Computed values

Zr in place of Al at the 180° domain wall on (21-30) in wurtzite AlN, an IDB* with a kink every 2½ cells, whose step moves those kinks, charge +1, one defect per 123 Å² of wall by HSE06 on r2SCAN+rVV10 geometries (remark: not checked against measurements; uncorrected for its images' field, which can attract the wall) -> defect–domain-wall binding energy (positive = attractive) 0.080 eV, magnitude of ΔE between the domains on either side of the wall 0.001 eV
Sc in place of Al paired with a vacancy of N at the 180° domain wall on (21-30) in wurtzite AlN, an IDB* with a kink every 2½ cells, whose step moves those kinks, charge +1, defect at (0.333, 0.667, 0) and (-0.333, 0.333, 0) of the non-polar parent's cell, one defect per 123 Å² of wall by r2SCAN+rVV10 (remark: not checked against measurements; uncorrected for its images' field, which can attract the wall) -> defect–domain-wall binding energy (positive = attractive) 0.360 eV, magnitude of ΔE between the domains on either side of the wall 0.000 eV
Si in place of Hf paired with a vacancy of O at the 180° domain wall on (010) in polar orthorhombic (Pca21) HfO2, with the tetragonal pattern kept and the polar layers in register, charge 0, defect at (0, 0, 0) and (0.25, -0.25, 0.25) of the non-polar parent's cell, 3-fold O site, one defect per 53 Å² of wall by HSE06 on r2SCAN+rVV10 geometries (remark: not checked against measurements; the defect partly reverses its neighbours; the wall slides freely from some places) -> defect–domain-wall binding energy (positive = attractive) 0.760 eV
polar orthorhombic Pca2₁ ZrO$_{2}$ with an O vacancy at the 180° domain wall on (010), with the tetragonal pattern kept and the polar layers in register, charge 0, defect at (0.25, 0.25, 0.25) of the non-polar parent's cell, 4-fold O site, one defect per 54 Å² of wall by HSE06 on r2SCAN+rVV10 geometries (remark: not checked against measurements) -> defect–domain-wall binding energy (positive = attractive) -0.014 eV, magnitude of ΔE between the domains on either side of the wall 0.003 eV
180° domain wall on (010) in ferroelectric orthorhombic Pca2_1 Hf$_{0.5}$Zr$_{0.5}$O$_{2}$ with Lu substituted for Hf at the wall, with the tetragonal pattern reversed and the polar layers in register, which is locally Pbca, cations ordered in planes that alternate along c, charge -1, defect at (0, 0, 0) of the non-polar parent's cell, one defect per 53 Å² of wall by r2SCAN on r2SCAN+rVV10 geometries (remark: not checked against measurements; uncorrected for its images' field, which can attract the wall) -> defect–domain-wall binding energy (positive = attractive) 0.038 eV, magnitude of ΔE between the domains on either side of the wall 0.000 eV
F_N at the 180° (21$\bar{3}$0) domain wall in wurtzite GaN, an IDB* with a kink every 2½ cells, whose step moves those kinks, charge +2, one defect per 87 Å² of wall by r2SCAN+rVV10 (remark: not checked against measurements; uncorrected for its images' field, which can attract the wall) -> defect–domain-wall binding energy (positive = attractive) 0.360 eV, magnitude of ΔE between the domains on either side of the wall 0.000 eV
a vacancy of O at the 180° domain wall on (010) in polar orthorhombic (Pca21) Hf0.5Zr0.5O2, with the tetragonal pattern kept and the polar layers in register, cations ordered in planes that alternate along c, at -2% biaxial strain across the polar axis, charge 0, defect at (0.25, 0.75, 0.25) of the non-polar parent's cell, 3-fold O site, one defect per 53 Å² of wall by PBEsol on r2SCAN+rVV10 geometries (remark: not checked against measurements) -> defect–domain-wall binding energy (positive = attractive) 0.095 eV, magnitude of ΔE between the domains on either side of the wall 0.008 eV
Mg in place of Zn paired with a vacancy of O at the 180° domain wall on (21-30) in wurtzite ZnO, an IDB* with a kink every 2½ cells, whose step moves those kinks, charge 0, defect at (0.333, 0.667, 0) and (-0.333, 0.333, 0) of the non-polar parent's cell, one defect per 89 Å² of wall by HSE06 on r2SCAN+rVV10 geometries (remark: not checked against measurements) -> defect–domain-wall binding energy (positive = attractive) 0.154 eV, magnitude of ΔE between the domains on either side of the wall 0.000 eV
Ti in place of Hf at the 180° domain wall on (010) in polar orthorhombic (Pca21) Hf0.5Zr0.5O2, with the tetragonal pattern kept and the polar layers in register, cations ordered in planes that alternate along c, charge 0, defect at (0, 0, 0) of the non-polar parent's cell, one defect per 53 Å² of wall by r2SCAN on r2SCAN+rVV10 geometries (remark: not checked against measurements) -> defect–domain-wall binding energy (positive = attractive) 0.246 eV, magnitude of ΔE between the domains on either side of the wall 0.001 eV
180° domain wall on (010) in ferroelectric orthorhombic Pca2_1 Hf$_{0.5}$Zr$_{0.5}$O$_{2}$ with N substituted for O at the wall, with the tetragonal pattern kept and the polar layers in register, cations ordered in planes that alternate along c, at -1% biaxial strain across the polar axis, charge -1, defect at (0.25, 0.75, 0.25) of the non-polar parent's cell, 3-fold O site, one defect per 53 Å² of wall by r2SCAN+rVV10 (remark: not checked against measurements; the wall slides freely from some places; the wall is held partway through a step, so it depends on the defects' spacing; uncorrected for its images' field, which can attract the wall) -> defect–domain-wall binding energy (positive = attractive) 0.343 eV